First-principles data

Calculations on BiCa₄NTe (Cmcm) with vdW-DF3-opt2 yield a computed minimum direct band gap of 0.951 eV. With optB86b-vdW, we obtain for Al₈AsN₇ (F4̄3m) (remark: doubtful: it includes the strain energy of another functional's geometry) a formation energy from the elements of -1.20 eV per atom. With hybrid DFT (HSE06), we obtain for NbAsP (C2/m) (+3.6% shear strain between [001] and [010]) a computed Eg of 0.00 eV. With hybrid DFT (HSE06), we obtain for SiGe (P-3m1) a computed minimum direct band gap of 0.814 eV. With DFT (PBEsol), we obtain for Cu₃Mg₃S₄Te₂ (P3m1) (at 4 GPa) a volume per atom of 20.6 Å3/atom. As measured, PbI2 (2H, P-3m1) has a band gap of 2.55 eV (single crystal, 4.5 K, extrapolated from n = 2, 3 exciton lines, E perpendicular to c, exciton series limit). Calculations on 6R-lead(II) iodide with LDA (VWN) yield a computed minimum direct band gap of 2.073 eV. Calculations on H₆LuNaRu (F4̄3m) (+4.5% shear strain between [110] and [001]) with HSE06+BSE (remark: doubtful) yield a lowest direct exciton binding energy of 0.527 eV and a refractive index n at 589 nm with electron-hole interaction of 2.473. With DFT (PBEsol), we obtain for Zr2AuAg (Cmmm) a VRH Poisson's ratio of 0.358, a longitudinal acoustic velocity (polycrystalline average) of 4.158 km s⁻¹, a speed of sound (shear waves, polycrystal) of 1.954 km s⁻¹ and a Debye temperature (elastic) of 246.0 K. With DFT (PBEsol), we obtain for SrSn4Se2S3 (Immm) (on the lattice of SrPb4Se2S3) a computed minimum direct band gap of 0.277 eV. Calculations on Ba₂C₄CaCdO₁₂ (Pm) with PBEsol+D3(BJ) (remark: doubtful) yield a CBM effective mass of 0.98 m_0. Calculations on Ba₂CuPtSb₂ (P6̄m2) with hybrid DFT (HSE06) yield a bulk modulus K of 55 GPa. Calculations on Ta2InC (R3m) with DFT (PBEsol) yield a formation energy from the elements of -0.46 eV per atom. With PET-MAD-S 1.6+D3(BJ) (machine-learned potential), we obtain for La4TeSe3At4 (Cm) a Hill-averaged shear modulus GH of 5.51 GPa, a VRH-averaged elastic modulus E of 14.90 GPa and a VRH Poisson's ratio of 0.352. With N12-SX, we obtain for Cd₂Hg₂Se₃Te (P3m1) a computed minimum direct band gap of 0.231 eV. Measurements on CdSe (F-43m) find a = 6.04 Å (zincblende) and a density of 5.674 g/cm³ (sphalerite). Calculations on zinc-blende cadmium selenide with DFT (r2SCAN) yield a lattice parameter along the a axis of 6.138 Å, a theoretical density of 5.497 g/cm^3, an average nearest-neighbour interatomic distance of 2.658 Å and a mean separation ⟨d⟩ between selenium and its 4 closest neighbors of 2.658 Å. With DFT (PBEsol), we obtain for Cl₂Cs₂I₂Sn (I4/mmm) (+1.6% biaxial strain in the (100) plane) a volume per atom of 42.3 Å3/atom. With hybrid DFT (HSE06), we obtain for PbHg4S4Se (R3m) (on the lattice of CdHg4S4Se) a computed Eg of 0.76 eV. Calculations on Lu2Y2GaN5 (R-3m) with OFR2 yield a volume per atom of 12.9 Å3/atom. With DFT (r2SCAN), we obtain for palladium selenate (C2/c) (+1.2% uniaxial strain along [100]) a computed Eg of 1.69 eV. Calculations on InPtSi (F4̄3m) with DFT (r2SCAN) yield a theoretical density of 9.764 g/cm^3, an average nearest-neighbour interatomic distance of 2.653 Å, a lattice parameter along the a axis of 6.126 Å and an average distance from the In site to its 4 nearest neighbors of 2.653 Å. Calculations on IrPt (P4/nmm) with DFT (r2SCAN) yield a volume per atom of 14.8 Å3/atom. With DFT (r2SCAN), we obtain for double perovskite Ca₂LaO₆Ta a volume per atom of 13.9 Å3/atom. With DFT (PBEsol), we obtain for MgRb₂Se₄Zn₂ (C2/m) a static relative permittivity of 14.5. Calculations on CuIn₃Mg₃Rh₂ (P6̄2m) with MS2 yield an average DOS within approximately ±0.2 eV of the Fermi level of 0.412 states/eV per atom.